Formula  Case  Functional  Remark  Result
α-cristobalite SiO2(101) at a single-silanol coverage of 4.9 groups/nm²  etch step (*NH)2(*O)SiF + HF(g) + H2O(g) → (*NH)2SiF2 + *OH + H2O(g) (HF breaking the Si-O back bond, with H2O as the proton's relay; NH in place of two of the site's O neighbours), periodic slab with a lateral area of 1.63 nm²  r²SCAN+rVV10  -  change in perpendicular dipole moment per cell from the starting surface to the end of the step (positive towards the vacuum, any evolved gas removed) 0.00 e Å
Si(100)(2×1) with two Br atoms per dimer (one on each Si)  etch step (*Si)2SiBr2 + HF(g) → (*Si)SiBr2F + *SiH (HF breaking the Si-Si back bond; once the site has reacted with 1 Br2), periodic slab with a lateral area of 1.18 nm²  r²SCAN+rVV10  includes the strain of a crowded layer; one ligand starts as a bridge to another atom  difference in outward supercell dipole between the transition state and the starting surface (TS minus surface) -0.04 e Å; transition-state Hirshfeld charge of the reacting fluorine atom -0.10 e; transition-state Hirshfeld charge of the reacting hydrogen atom 0.05 e; dipole change Δμ per cell along the outward surface normal (adsorbed-product state minus starting surface) 0.00 e Å